## single W adatom on the Al(111) surface whose outermost layer is one-quarter Sn
r2SCAN+rVV10 results
remark: the added element's arrangement is assumed
distance to the nearest Al atom (at the easiest hop's saddle): 2.39 Å
height above the clean surface's outermost atom (at the easiest hop's saddle): 0.61 Å
magnitude of its Hirshfeld spin moment (at the easiest hop's saddle): 1.00 μB